Simulation summary

crystal & case & functional & isotropic ¹⁴N hyperfine coupling a [MHz] & axial ¹⁴N hyperfine coupling b (A∥ = a + 2b) [MHz] & quadrupole coupling eQVzz/h of ¹⁴N [MHz] & field-gradient asymmetry η & net spin on the atom (in its Voronoi cell) [electrons] & net s spin on the atom (in its PAW sphere) [electrons] \\
\hline
2H-AlN & Ga-for-Al substitution next to an Y-for-Al substitution, charge +1, spin 1/2, about C1 symmetry, nucleus: N with 3 Al at 1.88 to 1.90 Å and 1 Ga at 1.90 Å, 2.85 Å from the atom with the most spin & HSE & 2.88 & 4.21 & 1.42 & 0.07 & 0.075 & 0.002 \\